Simulation summary

Q: What does B3LYP-D4/C-PCM give for the second transition state in the aqueous cleavage of the Si-O bond of SiH2(OH)-OSiH3 (a cluster model of hydrogen silsesquioxane) by OH⁻ (3 further explicit waters, etchant at 1 mol/L, associative path; at this point: Si-O breaks)?
A: The Si-O distance (bond to the leaving group) is 2.397 Å and the magnitude of the imaginary frequency is 103 cm-1.

Task: estimate the B3LYP-D4/C-PCM result for the fourth transition state in the aqueous cleavage of the Si-O bond of SiF3-OSi(OH)3 (a cluster model of SiO2) by H2SO4 (3 further explicit waters, etchant at 1 mol/L, its parts already together, associative path; at this point: Si-O breaks).
Answer: Si-O distance (bond to the leaving group) 3.094 Å and magnitude of the imaginary frequency 39 cm-1

Task: estimate the B3LYP-D4/C-PCM result for the second transition state in the aqueous cleavage of the Si-O bond of Si(OSiH3)2(CH3)-OSiH3 (a cluster model of a low-k organosilicate) by water (helped by F⁻) (3 further explicit waters, etchant at 1 mol/L, associative path; at this point: Si-O breaks and H transfer).
Answer: Si-O distance (bond to the leaving group) 2.386 Å and magnitude of the imaginary frequency 101 cm-1

Task: estimate the B3LYP-D4/C-PCM result for the second intermediate in the aqueous cleavage of the Si-O bond of Si(OCH3)2(CH2OC(O)(CH2CH2CH3))-OCH3 by acid hydrolysis with H3O⁺ (3 further explicit waters, etchant at 1 mol/L, associative path; at this point: adduct).
Answer: Si-O distance (bond to the leaving group) 1.912 Å